Calculated properties

* Langmuir–Hinshelwood step acac(a) + H2O(a) → Hacac(a) + OH(a) over Ru(10-11), Hacac: acetylacetone (enol), acac: acetylacetonate: r2SCAN+rVV10//rev-vdW-DF2 (remark: not checked against measurements) reaction energy for separately adsorbed reactants and products 0.05 eV
* H-covered Ge(001)-2×1, with one Sn atom as the first atom's partner in its dimer, reaction H* + H* → H2(g) (recombinative desorption) at neighbouring atoms of two dimers in one row (Ge-H and Ge-H), slab model with a 2.56 nm² lateral cell: HSE06-D3(BJ)//r2SCAN+rVV10 (remark: not checked against measurements) reaction energy including product desorption 1.61 eV, reaction energy with products still adsorbed 1.50 eV, product desorption energy 0.10 eV